Computed values

Formula  Symmetry  System  Theory  Remark  Result
orthorhombic ScRuSi  -  single-crystalline, specularity parameter p = 0, average over crystal orientations  RPBE + a Boltzmann size-effect model  not checked against measurements; its bulk resistivity comes from a calculation that missed its lab check  square-wire resistivity at 295 K (5 nm wide) 118 μΩ cm; square-wire resistivity at 295 K (10 nm wide) 101 μΩ cm; square-wire resistivity at 295 K (20 nm wide) 93.5 μΩ cm; square-wire resistivity at 295 K (50 nm wide) 89.1 μΩ cm
F on O's site in amorphous In-Ga-Zn oxide (In:Ga:Zn = 5:1:6)  -  charge +1, as a fluoride ion, with F bonded to Zn at 2.00 Å, In at 2.19 Å, Zn at 2.19 Å, Zn at 2.46 Å  r2SCAN  a learned potential made the glass  highest harmonic wavenumber of the defect's atoms, with the host held 416 cm-1; Bader charge of that F -0.80 e
the gas-phase reaction BH3(NH3) → BH3 + NH3  -  -  a collision-limit estimate on ωB97M(2)//PBE0-D3(BJ)  not checked against measurements  log10 of an upper bound on the high-pressure rate constant in s⁻¹ (200 °C) 4.5; log10 of an upper bound on the high-pressure rate constant in s⁻¹ (300 °C) 6.8; log10 of an upper bound on the high-pressure rate constant in s⁻¹ (400 °C) 8.3
gaseous AsH(NHMe)2  -  name: bis(methylamino)arsine  ωB97X-D3(BJ)  -  Hirshfeld charge on the As atom 0.24 e; Hirshfeld charge on the lone H on the central As -0.03 e; Hirshfeld charge on each methylamido ligand -0.11 e
entrance-channel complex of the gas-phase IrCl3 + HI → IrCl2I + HCl protolysis  -  on the triplet surface  ωB97X-D3(BJ)  -  entropy at 298 K and 1 bar relative to the separated reactants -136.8 J/(mol K); total Hirshfeld charge on the first reactant's atoms -0.36 e; net spin population on the first reactant's atoms 1.95
MoP  P-6m2  free-standing 1.12 nm thick (10-10) film, 8 atomic layers, unlike faces with the top one P-terminated, with 9.7 F atoms/nm² adsorbed in an ordered layer on the top face, 300 K, current along [0001]  RPBE on rescaled r2SCAN geometries  not checked against measurements  ballistic conductance per width 7.49 G₀/nm; ballistic conductance per cross-sectional area 0.515 ×10¹⁵ S/m²; ratio to the bulk's ballistic conductance per area 0.699; ratio to the bulk's conductivity (at the same constant relaxation time) 0.407; ratio to the clean film's ballistic conductance (along the same crystal direction) 0.888
wurtzite BeO alloyed with Zn at 16.7% of the cation sites  -  cell and ions relaxed to zero stress, one Be40Zn8O48 SQS cell, single ferroelectric domain  HSE06  not checked against measurements  piezoelectric constant d33 1.4 pm/V; piezoelectric constant d31 -0.8 pm/V; piezoelectric constant d15 -1.0 pm/V; piezoelectric constant d33,f of a clamped film (along c) 1.03 pm/V
reaction CHF2Cl(g) + e⁻ → CHF2⁺(g) + Cl(g) + 2e⁻  -  -  ωB97M-V//ωB97X-D3(BJ)  -  thermochemical threshold energy at 0 K 12.30 eV
the aqueous cleavage of the Si-H bond of Si-H on the dimer of a nine-atom cage cut from Si(100) and capped with H (a cluster model of silicon) by HF  -  3 further explicit waters, etchant at 1 mol/L, direct path with no adduct  PBE0-D3(BJ)/SMD//B3LYP-D4  this method missed its lab check  Gibbs energy of the reactant complex relative to the separated reactants (25 °C) 26.6 kJ/mol; Gibbs energy of the transition state relative to the separated reactants (Si-F forms, Si-H breaks and 3 H transfers, 25 °C) 114.2 kJ/mol; Gibbs energy of the product complex relative to the separated reactants (25 °C) -8.1 kJ/mol
hexagonal Ti2AlN  #194  -  HSE06  not checked against measurements  product ρλ of resistivity and mean free path (constant mean free path, along a) 14.0 ×10⁻¹⁶ Ω m²; product ρλ of resistivity and mean free path (constant mean free path, along c) 14.5 ×10⁻¹⁶ Ω m²; product ρλ of resistivity and mean free path (constant mean free path, averaged over directions) 14.2 ×10⁻¹⁶ Ω m²
cubic Sc2O3  #206  interstitial Zn atom  r2SCAN with HSE06 band edges  a lower state may be missing; a further charge may be stable  highest stable charge 2 e; lowest stable charge -2 e
palladium–mercury neutral-atom pair in isolation  -  lowest electronic state found, classical scattering, repulsive part of the potential, Hg projectile on a stationary Pd target, lab-frame energy  scalar-relativistic r2SCAN  not checked against measurements  nuclear stopping cross section (at 288 eV) 736 eV Å²; nuclear stopping cross section (at 865 eV) 1440 eV Å²; nuclear stopping cross section (at 2885 eV) 2760 eV Å²; nuclear stopping cross section (at 8655 eV) 4680 eV Å²
adsorbed F atom on NiAl(110) with mixed Al–Ni termination  -  -  detailed balance with unit sticking on optB88-vdW//rev-vdW-DF2  the same calculation in rev-vdW-DF2 missed its lab check on binding energies  log10 of the desorption rate constant in s⁻¹ (200 °C) -37.9; log10 of the desorption rate constant in s⁻¹ (300 °C) -28.8; log10 of the desorption rate constant in s⁻¹ (400 °C) -22.5
the fourth intermediate in the aqueous cleavage of the Si-O bond of Si(NH2)3-OSiH3 (a cluster model of silicon oxynitride) by water  -  3 further explicit waters, in pure water, associative path; at this point: adduct  B3LYP-D4/C-PCM  -  Si-O distance (bond to the leaving group) 1.756 Å
nitrogen substituting for oxygen in amorphous InGaZnO4  -  O position, pre-defect bond distances (Å): 1.85 (Ga), 2.05 (Zn), 2.16 (In), 2.55 (In)  HSE06 (relaxed in HSE06)  a learned potential made the glass; not checked against measurements, and a related check on crystals missed; the RPA puts such levels lower in energy; one site in one model  transition level below conduction band (+1/-1) 0.87 eV
amorphous mixed oxide of indium, gallium and zinc in the atomic proportions 5:1:3  -  In atom (bonded to 5 O; 3.22 Å from the defect) at an O vacancy holding two H (charge +2; as one H on metal and a hydroxyl; the missing O was bonded to 3 In and 1 Zn; nearest metals In at 2.1 Å, In at 2.1 Å, In at 2.6 Å, Zn at 2.7 Å and In at 3.6 Å)  r2SCAN  not checked against measurements; a learned potential made the glass; includes a lasting rearrangement of the glass; without the cell's charged background, about 0.2 eV higher per unit of positive charge; with the core hole its sign may differ  initial-state In 1s binding-energy shift (relative to its element's mean in the defect-free film) 0.26 eV; initial-state In 1s binding-energy shift (relative to the same atom without the defect) 0.38 eV